Calculated properties

- SrCa5P3At3 (space group Cm, monoclinic), at 1.5 GPa: HSE calculated minimum direct band gap 2.694 eV
- ordered Na0.5Li0.5HgI3 (space group Cm, monoclinic): PET-OMat-S (machine-learned potential) V/N 40.4 A^3/atom
- Rb2PbCl6 (rubidium hexachloroplumbate) (space group Fm-3m, cubic): HSE calculated energy band gap 2.40 eV
- Rb2NaIrCl6 (space group Fm-3m, cubic): vdW-DF3-opt2 ν_H 0.275, longitudinal acoustic velocity (polycrystalline average) 3.502 km s⁻¹, v_t (polycrystal) 1.952 km s⁻¹, Debye temperature from elastic constants 219.8 K
- BaVZnF6 (space group P312, trigonal): GGA-PBEsol wavenumber of the lowest-lying optical phonon at the Brillouin zone centre (negative if imaginary) 71.70 1/cm
- ZrSi3C4 (space group P-4m2): r²SCAN calculated energy band gap 0.81 eV
- Mg6NiPtPd4 (space group I4/mmm, tetragonal), +1.6% uniaxial strain along [001]: HSE calculated energy band gap 0.00 eV
- ordered W1.5Mo0.5Co (space group Fmm2, orthorhombic): GGA-PBEsol calculated energy band gap 0.00 eV
- ordered Cd0.4Hg0.4Zn0.2S (space group I-4m2, tetragonal), -1.5% biaxial strain in the (001) plane: HSE a-axis lattice constant 4.032 Å, cell parameter along the c axis 29.80 Å, D_calc 5.839 g/cc, average nearest-neighbor distance 2.489 Å, shortest bond length from S to its first coordination sphere 2.377 Å, longest S–X distance (X = first-shell neighbor) 2.550 Å
- Cd8S6SeTe (space group R3m), +2% uniaxial strain along [0001]: r2SCAN50 V/N 26.6 A^3/atom
- ordered Ga0.8Al0.2N (space group R3m, rhombohedral): r²SCAN (remark: without LO-TO splitting) highest optical phonon frequency at Γ 795 1/cm
- CaCd2Ag2 (space group I4/mmm, tetragonal): GGA-PBEsol formation enthalpy -0.15 eV per atom
- PtAu5 (space group C2/m, monoclinic): EAM (force field) V/N 17.8 A^3/atom
- MoSi2-type Zr2Pd, +4.5% shear strain between [110] and [001]: EAM (force field) (remark: without LO-TO splitting) highest optical phonon frequency at Γ 187 1/cm
- ordered Mg2LaAl0.5In0.5O (space group I4/mmm, tetragonal): HSE electronic DOS in a window of about ±0.2 eV centered on the Fermi energy 0.159 states/eV per atom, Hill-averaged shear modulus G_H 46.60 GPa, Young's modulus (Voigt–Reuss–Hill average) 114.0 GPa, elastic stiffness constant C11 149.8 GPa, elastic stiffness constant C12 6.97 GPa, elastic stiffness constant C13 32.68 GPa
- Cd3Zn4S6Se (space group R3m, rhombohedral): PET-MAD-S 1.6 (machine-learned potential) elastic stiffness constant C44 19.50 GPa, ν_H 0.340, longitudinal acoustic velocity (polycrystalline average) 4.533 km s⁻¹, v_t (polycrystal) 2.230 km s⁻¹, Debye temperature from elastic constants 264.4 K